DFT results

1. amorphous InGaZnO4 of low density (4.75 g/cm³), O atom (neighbours In at 2.06 Å (which has 5 O), In at 2.09 Å (5 O), In at 2.13 Å (6 O)), defect-free, quenched sample 3, rearranged to a lower form, 1 eV broadening, energy scale calibrated to ZnO's measured peak: LAK with a full core hole on r2SCAN geometries (remark: such values missed their lab check; a learned potential made the glass) photon energy at which the O K-edge absorption cross section first reaches 0.25 Mb 531.01 eV, spectral centroid E$_{c}$ of the oxygen K-edge absorption in the range 528 to 548 eV 538.32 eV, O K-edge NEXAFS peak position (1st of 3) 533.5 eV, O K-edge XAS peak position (peak 2 of 3) 535.9 eV, O K-edge XAS peak energy E$_{peak}$ (3rd of 3) 539.0 eV